{"formula": "AlN(10-10), with one F on each top Al and one H on each top N, after adsorbing 4.3 HF per nm²", "case": "reaction HF(g) → HF(surface, split or whole), 0.93 nm² cell", "xc": "HSE06//r2SCAN+rVV10", "remark": "not checked against measurements; a rebuilt layer, which a real surface needn't reach", "mean ΔE_rxn from zero up to this coverage [eV]": -0.94, "coverage-averaged reaction energy, 2.2 nm⁻² → this coverage [eV]": -1.03}
{"formula": "Si(110):H, one H on each top Si atom, after substituting F for 2.4 H per nm²", "case": "reaction H(surface) + 1/2 F2(g) → F(surface) + 1/2 H2(g), 1.25 nm² cell", "xc": "rev-vdW-DF2//r2SCAN+rVV10", "remark": "r2SCAN+rVV10 missed its lab check on metals", "mean ΔE_rxn from zero up to this coverage [eV]": -3.70}
{"formula": "β-Si3N4(0001) with 6.0 F and 6.0 NH per nm², after replacing 1.3 N per nm² by 3 F each", "case": "reaction N(surface) + 3/2 F2(g) → 3 F(surface) + 1/2 N2(g), 1.50 nm² cell", "xc": "HSE06//r2SCAN+rVV10", "remark": "not checked against measurements; a rebuilt layer, which a real surface needn't reach", "mean ΔE_rxn from zero up to this coverage [eV]": -9.53}
{"formula": "NiSi(010) (Pnma, b < a and b < c) with 3.5 Cl atoms per nm² adsorbed on the clean surface", "case": "reaction HCl(g) → Cl(surface) + 1/2 H2(g), 1.13 nm² cell", "xc": "rev-vdW-DF2//r2SCAN+rVV10", "remark": "not checked against measurements; the starting surface has a lower form", "mean ΔE_rxn from zero up to this coverage [eV]": -1.37}